DFT results

Task: estimate the r2SCAN result for Ti5GeSi2 [I4/mcm].
Answer: net magnetic moment μ 0.0 Bohr magnetons per atom

Q: What does r2SCAN give for Ag3NaO2 [Ibam]?
A: The ΔH_f is -0.6 eV atom⁻¹.

Q: What does optB86b-vdW give for Y3C2 [C2/m]?
A: The volume is 20 A^3/atom.

Task: estimate the r2SCAN result for SiSb [P-6m2].
Answer: net magnetic moment μ 0.0 Bohr magnetons per atom

Task: estimate the AFQMC on cohesion (against r2SCAN+rVV10) result for Sr4Sb2O [I4/mmm].
Answer: auxiliary-field quantum Monte Carlo correction to the cohesive energy -0.22 eV atom⁻¹

Q: What does r2SCAN give for Li2Rb2SiO4 [P-1]?
A: The ΔH_f is -2.4 eV atom⁻¹.

Task: estimate the r2SCAN result for a (131) slab of CoMo3B3 [Cmcm] (nonmagnetic calculation).
Answer: surface energy per unit area 3.3 J m⁻²

Task: estimate the r2SCAN result for Al2CaGe2 [P-3m1].
Answer: crystallographic density D_x 3.70 g/cc, formation energy ΔE_cp relative to the most competing phases -119 meV/atom, cohesive energy of the solid 3.89 eV atom⁻¹ and DOS at the Fermi level 0.05 per eV per atom